crystal  space group  case  theory  result  experiment
TaReO6  Fm-3m  -  DFT-r2SCAN  formation enthalpy -2.24 eV atom⁻¹  -
lithium-doped ZnTe with a dopant concentration of 10^20.6 cm⁻³, grown at 1000 °C and anion share 1  -  -  HSE (33% exact exchange) defect and phase energies in mass action  log10 of the solid solubility limit in atoms/cm³ 20.47; dopant supersaturation 0.0204 eV  -
ScNbO4  I41/a  -  DFT-r2SCAN  density 4.70 g/cm^3; formation energy ΔEcp relative to the most competing phases 38 meV/atom; cohesive energy Ec 6.96 eV atom⁻¹  -
sodium-doped CuBr with a dopant concentration of 10^16 cm⁻³, grown at 190 °C and anion share 0.74  -  -  HSE (33% exact exchange) defect energies in mass action  base-10 logarithm of the hole concentration per cm³ 17.74; log₁₀ of the charge carried by compensating defects in e per cm³ 12.84; log10 of the solid solubility limit in atoms/cm³ 14.62; dopant supersaturation 0.126 eV  -
YNi2Ge2  I4/mmm  -  DFT-r2SCAN  magnetization M 0.00 Bohr magnetons per atom  -
GdSBr  R-3m  -  r2SCAN+rVV10  density 5.23 g/cm^3; formation energy ΔEcp relative to the most competing phases 61 meV/atom; cohesive energy Ec 5.17 eV atom⁻¹  GdSBr (monoclinic, P21/c): density = 5.62 g/cm³ (X-ray density)
NbRh5  P-62m  -  DFT-PBE  average volume per atom 14.6 Å³/atom  -
CoV2O7  R-3  -  r2SCAN+U  density 3.12 g/cm^3; formation energy ΔEcp relative to the most competing phases 110 meV/atom  -
LiGdOSe  P4/nmm  -  DFT-r2SCAN  formation enthalpy -2.61 eV atom⁻¹  -
AlWReO8  P2/m  -  DFT-r2SCAN  magnetization M 0.00 Bohr magnetons per atom  -
Sr2Al2O5  Ima2  compare: mixture  RPBE against the same mixture  RPBE energy relative to the mixture of competing phases 104 meV/atom  -
⅔ H + ⅓ P on Si(111) at +0.5% strain  -  -  VASP (PBE)  grafting energy E_graft -0.0202 eV per site; ionization potential 4.85 eV; electron affinity (E_vac − EC) 4.31 eV  -